clean (110)-oriented NiAl surface, surface Ni atom (bonded to 6 Al and 4 Ni, and to Ti of the adsorbate; 0.2 Å below the adsorbate-free surface's top heavy atom) beside intact adsorbed TiCl4, at a coverage of 1.08/nm² by r2SCAN+rVV10 -> shortest Ni-Al bond distance 2.42 Å, largest bonded Ni–Al distance 2.52 Å, Ni-Ni bond length (min) 2.76 Å, largest bond length d(Ni–Ni) 2.90 Å, Ni(surface)-Ti(adsorbate) bond distance 2.24 Å